NbLuBa2O6 (No. 225) was studied in r2SCAN, where its density equals 7.19 g/cm³ and its cohesive energy equals 6.60 eV/atom.
FeRbCl3 (No. 214) was studied in r2SCAN, where its density equals 3.33 g/cm³ and its cohesive energy equals 3.35 eV/atom.
Pt2Eu2SiP (No. 187) was studied in PBE, where its volume equals 21.4 Å³/atom.
Mg2TaWN5 (Cm) was studied in r2SCAN, where its formation energy equals -0.94 eV/atom.
ZrGa2 (Cmmm) was studied in PBE, where its density equals 7.07 g/cm³, its energy above competing phases equals -8 meV/atom, its cohesive energy equals 4.38 eV/atom and its states at Fermi level equals 0.35 per eV per atom.
Within r2SCAN, Pt2TlO4 (No. 2) is found to have a magnetic moment of 0.00 μB/atom.
AgFe2O4 (P-1) was studied in r2SCAN, where its density equals 5.11 g/cm³, its energy above competing phases equals 93 meV/atom and its cohesive energy equals 4.53 eV/atom.
When K3NaFeCl6 (rinneite, R-3c) is measured, the density is 2.35 g/cm³ (specific gravity). Within r2SCAN+U, K3NaFeCl6 (P21/m) is found to have a density of 1.46 g/cm³ and an energy above competing phases of 100 meV/atom.
Within r2SCAN, CaEuSi4 (I-4m2) is found to have a shear modulus of 47 GPa and a Young's modulus of 114 GPa.
Rb2LiCuCl6 (Pnnm) was studied in r2SCAN+rVV10, where its formation energy equals -1.64 eV/atom.
Lu12Pd7 (Im-3) was studied in r2SCAN, where its largest atomic moment equals 0.07 μB, its magnetisation equals 0.09 T, its size of the spin polarisation at Fermi level equals 53 % and its lead of parallel spins over the best other order equals 7.1 meV per magnetic atom.
TiTe3 (No. 63) was studied in rev-vdW-DF2, where its formation energy equals -0.46 eV/atom.
Co3Ta (No. 166) was studied in r2SCAN, where its computed band gap equals 0.00 eV.
Within r2SCAN, ReTiCa2O6 (No. 2) is found to have a magnetic moment of 0.00 μB/atom.
Within G0W0@r2SCAN, Be2NaCs3F8 (No. 164) is found to have a least direct gap by G0W0 from r2SCAN of 11.58 eV and an excess of the least direct gap over the band gap by G0W0 from r2SCAN of 0.09 eV.
Within r2SCAN, ZrTiBe4 (F-43m) is found to have a bulk modulus of 116 GPa.